Formula & Symmetry & Method & Result \\
\hline
Sr$_{2}$CaMoO$_{6}$ & P2$_{1}$/c, No. 14 & r2SCAN & nearest-neighbour bond length d(Mo–O) 1.92 Å; nearest-neighbour bond length d(Ca–O) 2.29 Å; nearest-neighbour bond length d(Sr–O) 2.50 Å \\
fcc metallic silver & - & r2SCAN & distance between nearest silver atoms 2.90 Å \\